Simulation summary

Task: estimate the SevenNet-l3i5 (machine-learned potential) result for rhombohedral YGa₅AlN₇ (yttrium gallium aluminum nitride) (space group R3m) (remark: without LO-TO splitting).
Answer: highest Γ-point phonon frequency 721 cm-1